DFT results

1. near-interface O vacancy in SiO2/Si(110), 0.7 Å into the amorphous SiO2 from interface 1, total charge 0, reaction: Si-Si + H2 → Si-H + H-Si: HSE06 + transition-state theory with a kT/h prefactor (remark: one path at one site in one model; may include a change elsewhere in the stack; not checked against measurements) common logarithm of the forward rate coefficient in s⁻¹, with zero-point correction, at 125 °C -5.8, common logarithm of the forward rate coefficient in s⁻¹, with zero-point correction, at 400 °C 2.1, log10 of the backward rate constant in s⁻¹, including ZPE correction, at 125 °C -17.3, log10 of the backward rate constant in s⁻¹, including ZPE correction, at 400 °C -4.8
2. O dangling bond with one Si backbond near the interface of SiO2 on Si0.5Ge0.5(001) pseudomorphic to Si, 5.3 Å into the amorphous SiO2 from interface 1, total charge 0, reaction: O-H + H′2 → O-H′ + HH′: HISS + transition-state theory with a kT/h prefactor (remark: one path at one site in one model; the reactants have a lower arrangement; the same calculation in HSE06 missed its lab check) common logarithm of the forward rate coefficient in s⁻¹, with zero-point correction, at 125 °C -24.5, common logarithm of the forward rate coefficient in s⁻¹, with zero-point correction, at 400 °C -9.0
3. Si dangling bond back-bonded to three C atoms near the interface of SiO2 on the polar faces of 4H-SiC (model 3), 0.6 Å into the 4H-SiC from interface 1, the Si face, (0001), of 4H-SiC against SiO2, total charge -1, reaction: Si-H + H in a bond of the channel → bare Si + H2: HISS + transition-state theory with a kT/h prefactor (remark: one path at one site in one model; the bonds that change differ from those named; the same calculation in HSE06 missed its lab check) common logarithm of the forward rate coefficient in s⁻¹, with zero-point correction, at 125 °C -8.5, common logarithm of the forward rate coefficient in s⁻¹, with zero-point correction, at 400 °C 0.5, log10 of the backward rate constant in s⁻¹, including ZPE correction, at 125 °C -0.4, log10 of the backward rate constant in s⁻¹, including ZPE correction, at 400 °C 5.2
4. O vacancy in the near-interface region of SiO2 on polar-face GaN, 5.5 Å into the amorphous SiO2 from interface 2, the N face, (000-1), of GaN against SiO2, total charge 0, reaction: Si-Si + H2 → Si-H + H-Si: RPBE + transition-state theory with a kT/h prefactor (remark: one path at one site in one model; may include a change elsewhere in the stack; not checked against measurements) common logarithm of the forward rate coefficient in s⁻¹, with zero-point correction, at 125 °C -9.2, common logarithm of the forward rate coefficient in s⁻¹, with zero-point correction, at 400 °C 0.0, log10 of the backward rate constant in s⁻¹, including ZPE correction, at 125 °C -23.9, log10 of the backward rate constant in s⁻¹, including ZPE correction, at 400 °C -8.6